First-principles data

compound & space group & theory & average volume per atom [Å3/atom] \\
\hline
LaGa3Al & I4mm & r²SCAN & 20.7 \\
Ti$_2$Ru$_6$B & Fm$\bar{3}$m & r²SCAN & 13.5 \\
Pb3STeSe & C2/m & GGA-PBEsol & 29.0 \\
TiGeTe$_6$ & C2/m & r2SCAN+D3(BJ) & 29.6 \\